Sc₄Bi₃Te in Cmmm / r²SCAN+rVV10 / ratio of absorption cross-section to particle volume for a small sphere suspended in water at wavelengths of 400 to 700 nm 12 μm²/μm³ / ratio of absorption cross-section to particle volume for a small sphere suspended in water at wavelengths of 700 to 1350 nm 5.6 μm²/μm³
SrPbTe₂ in R3̄m / r²SCAN+rVV10 shifted to the HSE06 gap / refractive index for 589 nm light polarised normal to the c axis 3.58 / RI at 589 nm (along c) 3.40
Y3ScO in Pm-3m / r²SCAN / Y 4d projected DOS at the Fermi level (states/eV per Y atom) 0.90 / Sc 3d projected DOS at the Fermi level (states/eV per Sc atom) 1.10 / O 2p projected DOS at the Fermi level (states/eV per O atom) 0.040
Ca₂AlTiSi₂O₉F in P1 / r²SCAN+SOC / VB spin splitting 0.00 meV / spin splitting ΔCB 0.00 meV
SrZr₅N₇ in Cmcm / r²SCAN / elastic tensor component C11 412 GPa / elastic tensor component C12 111 GPa / elastic tensor component C13 109 GPa / elastic tensor component C22 382 GPa / elastic tensor component C23 129 GPa / elastic tensor component C33 285 GPa
Ba3MnU2S9 in P-3m1 / HSE / calculated energy gap 1.75 eV
Ce₂Pd₂Cd in P4/mbm / r²SCAN / log-log slope of magnetic moment versus volume 0.76 / bulk modulus B 70.9 GPa
CaCoZnGa2 in P4/mmm / r²SCAN / volume per atom 18.8 Å^3/atom
K2U3Te4O18 in P-1 / r²SCAN / me* along b 18 m₀
Sc₅Pt₄Ge₆ in Immm / r²SCAN / volume per atom 17.5 Å^3/atom
Yb₂Co₁₂P₇ in P6̄ / r²SCAN / EF-referenced center of mass of the occupied P 3p partial DOS -5.44 eV
CrGa₄ in Im3̄m / r²SCAN / ⟨q_Bader⟩(Cr) 0.22 e / ⟨q_Bader⟩(Ga) -0.06 e
Ti₃Ir₂CuGa₂Al in Amm2 / r²SCAN / mean Bader atomic volume of titanium 9.9 Å^3 / mean Bader atomic volume of iridium 23.8 Å^3 / mean Bader atomic volume of copper 17.5 Å^3 / mean Bader atomic volume of gallium 15.1 Å^3 / mean Bader atomic volume of aluminum 8.0 Å^3
La₄Sn₂Si in C2/m / r²SCAN / formation energy -0.81 eV atom⁻¹
Na₂Ni₂FeO₆ in C2/m / r²SCAN+U / ⟨q_Bader⟩(Na) 0.88 e / ⟨q_Bader⟩(Ni) 1.44 e / ⟨q_Bader⟩(Fe) 1.94 e / ⟨q_Bader⟩(O) -1.10 e
CaAl₂Br₈ in C2/m / r²SCAN+rVV10 / nearest-neighbour bond length d(Al–Br) 2.26 Å / nearest-neighbour bond length d(Ca–Br) 2.90 Å
ZrNi₉Sb₂ in P4/mmm / r²SCAN / number of 5p electrons per antimony atom in filled states 3.6 / EF-referenced center of mass of the occupied Sb 5p partial DOS -5.49 eV
Cs2HgWCl6 in R-3m / r²SCAN+U+rVV10 / m* of holes parallel to the (001) plane 1.3 m₀ / c-axis hole effective mass 0.49 m₀
Zr2IrPt5 in Pbam / r²SCAN / plasma energy 3.31 eV / root mean square (RMS) electron velocity on the Fermi surface 4.00 ×10⁵ m/s / λ × ρ0 21.6 ×10⁻¹⁶ Ω m² / ωp,min 3.09 eV / largest intraband plasma frequency 3.60 eV / ρ0λ along the best axis 17.6 ×10⁻¹⁶ Ω m²
TaVGe in P6̄2m / r²SCAN / ⟨q_Bader⟩(Ta) 0.79 e / ⟨q_Bader⟩(V) 0.71 e / ⟨q_Bader⟩(Ge) -1.50 e
KAg₅Cl₆ in C2/m / r²SCAN / number of 3p electrons per potassium atom in filled states 6.0 / K 3p-band center vs. VBM (occupied states) -12.55 eV / number of 4d electrons per silver atom in filled states 9.9 / Ag 4d-band center vs. VBM (occupied states) -1.96 eV / number of 3p electrons per chlorine atom in filled states 5.6 / Cl 3p-band center vs. VBM (occupied states) -2.99 eV
ZnGe₁₃Si₁₇P in Pm / r²SCAN / plasma energy 1.28 eV / root mean square (RMS) electron velocity on the Fermi surface 3.32 ×10⁵ m/s / λ × ρ0 108 ×10⁻¹⁶ Ω m² / ωp,min 0.45 eV / largest intraband plasma frequency 1.63 eV / ρ0λ along the best axis 72.1 ×10⁻¹⁶ Ω m²
Mg₂FeNi₅B₂ in P4/mbm / r²SCAN / mean Bader atomic volume of magnesium 5.1 Å^3 / mean Bader atomic volume of iron 12.2 Å^3 / mean Bader atomic volume of nickel 13.7 Å^3 / mean Bader atomic volume of boron 8.6 Å^3
LiCd₂MoF₈ in Cmmm / r²SCAN+U / nearest-neighbour bond length d(Li–F) 1.94 Å / nearest-neighbour bond length d(Mo–F) 2.07 Å / nearest-neighbour bond length d(Cd–F) 2.19 Å
NaN₂HO₆ in C2/c / r²SCAN / Vzz(Na) 0.45 ×10²¹ V/m² / sodium electric field gradient (EFG) asymmetry parameter 0.48 / size of the Na NMR quadrupolar coupling CQ 1.14 MHz / maximum sodium nuclear quadrupole resonance (NQR) frequency 0.591 MHz / Vzz(N) 1.09 ×10²¹ V/m² / nitrogen electric field gradient (EFG) asymmetry parameter 0.04
Ba2PtCuZn6 in R-3m / r²SCAN / g(EF) 0.52 per eV per atom
Tl₂U₃TiO₁₂ in R3̄m / HSE / calculated minimum direct energy gap 3.66 eV / calculated Eg (with SOC) 2.98 eV / calculated lowest direct energy gap with spin–orbit effects 3.13 eV
Ag₃ZnF₆ in P2₁/c / r²SCAN / volume per atom 13.6 Å^3/atom
Fr₂Pd₃Te₄ in Fmmm / r²SCAN+rVV10 shifted to the HSE06 gap / refractive index for 589 nm light polarised parallel to the a-axis 4.58 / n (E ∥ b, λ = 589 nm) 4.55 / RI at 589 nm (along c) 4.17
AuSbSe in Pm, 121Sb Mössbauer spectrum / r²SCAN / ⟨δ⟩ relative to InSb -3.42 mm/s
CaCd₂O₃ in P3̄m1 / r²SCAN / effective mass of electrons 0.26 m₀
GdPb₃ in Pm3̄m / r²SCAN / largest on-site spin moment (sphere-integrated) 7.18 Bohr magnetons